tetragonal Sr₄SSe₃ (space group P4/mmm)
functional: PET-OMAD-S (machine-learned potential)
elastic constant C44: 20.61 GPa
Poisson's ratio (Hill average): 0.248
longitudinal speed of sound in a polycrystal: 4.380 km/s
transverse speed of sound in a polycrystal: 2.535 km/s
elastic Debye temperature: 272.8 K

cubic molybdenum (space group Im3̄m)
functional: TASK
density of states within about 0.2 eV of the Fermi level: 0.552 states/eV per atom
mean Fermi velocity: 8.715 10⁵ m/s

monoclinic ZnPb₅Se₆ (space group C2/m)
functional: AM05
remark: doubtful: it includes the strain energy of another functional's geometry
formation energy: -0.5 eV/atom

trigonal GaBP₂ (space group P3m1)
functional: DFT-PBEsol
volume: 16 Å³/atom

tetragonal VRu₂Si (space group P4/mmm)
functional: BEEF-vdW
formation energy: -0.5 eV/atom

hexagonal potassium phosphide (space group P6₃/mmc)
functional: DFT-PBEsol
remark: without LO-TO splitting
highest zone-center phonon frequency: 172 cm-1

triclinic AgAuBr₂Cl₂ (space group P1̄)
functional: PET-MAD-S 1.6+D3(BJ) (machine-learned potential)
lowest optical phonon at the zone centre (negative if imaginary): 28.01 cm⁻¹

Ag8Al (space group I4/mmm), -1.5% biaxial strain in the (110) plane
functional: SevenNet-l3i5 (machine-learned potential)
volume: 18 Å³/atom

RbNaS (space group F-43m)
functional: PET-MAD-S 1.6 (machine-learned potential)
formation energy: -1.1 eV/atom

orthorhombic Ti₃Ir₂PdGaAl₂ (space group Amm2)
functional: DFT-r2SCAN
density: 9.196 g/cm³
mean distance to the nearest neighbour: 2.596 Å
lattice constant a: 3.025 Å
lattice constant b: 12.47 Å
lattice constant c: 7.259 Å
mean distance from the Pd site to its 11 nearest neighbours: 2.703 Å

MoSnPb (space group Ima2)
functional: PET-OMat-S (machine-learned potential)
shear modulus (Hill average): 58.75 GPa
Young's modulus (Hill average): 147.0 GPa
highest zone-centre vibration of the computed cell: 199.6 cm⁻¹
energy of mixing from MoSn2 and MoPb2 in the I4/mcm structure: 13.24 meV/atom
Poisson's ratio (Hill average): 0.251
longitudinal speed of sound in a polycrystal: 4.098 km/s

monoclinic Sr₂Au₄ZnAgAl₄ (space group C2/m)
functional: r2SCAN+SOC
density of states within about 0.4 eV of the Fermi level: 0.303 states/eV per atom